At the GGA-PBEsol level, Rh3Sn in I4/mmm, no. 139 (under biaxial strain of -2% in the (100) plane) shows an electronic DOS in a window of about ±0.2 eV centered on the Fermi energy of 1.301 states/eV per atom, a ⟨v_F⟩ of 2.041 10⁵ m/s, an energy difference ΔE with respect to the unstrained lattice of 12.64 meV atom⁻¹ and an avg. in-plane stress (+ = tension) of -7.022 GPa.
According to r²SCAN-L, AuSn in Cmcm, no. 63 has an electronic DOS in a window of about ±0.2 eV centered on the Fermi energy of 0.447 states/eV per atom and a ⟨v_F⟩ of 10.44 10⁵ m/s.